Simulation summary

## Sr2CaIr (Pnma, #62), substitutional Fe on the Ir site, 1 of 8 replaced
DFT (PBEsol) results
remark: doubtful: the cell isn't fully relaxed
energy of substitution: 2.45 eV

## ScInAl6N8 (C2/m)
PET-MAD-S 1.6+D3(BJ) (machine-learned potential) results
isotropic shear modulus μ (Hill approximation): 181.0 GPa
polycrystalline Young's modulus (Hill): 436.8 GPa
Poisson's ratio (Hill): 0.207

## ZrMoO5 (C2/c, #15)
PET-OMat-S (machine-learned potential) results
remark: doubtful: it relaxed to a cell whose proportions differ from the given one's by over 8%
isotropic shear modulus μ (Hill approximation): 17.69 GPa
polycrystalline Young's modulus (Hill): 47.80 GPa
Poisson's ratio (Hill): 0.351

## Ir4Si5 (P21/m, #11), substitutional Cd on the Ir site (next to 3 Ir and 7 Si), 1 of 16 replaced
PET-OMAD-S (machine-learned potential) results
energy of substitution: 3.23 eV

## HfZr3Se8 (R-3m, #166), two-dimensional structure, 3L
GAM results
ionization energy: 5.44 eV

## RhAl3 (P63/mmc, #194), (0001) surface plane, slab thickness = 3.9 Å
BLYP results
work function: 3.17 eV

## TaNbIn (I4mm, #107), neutral Ta vacancy, supercell of 27 atoms
HSEsol results
density of states within about 0.4 eV of the Fermi energy: 0.567 states/eV per atom

## Mg2Hg4S2TeSe3 (P1, #1)
hybrid DFT (HSE06) results
computed VBM–CBM gap: 0.98 eV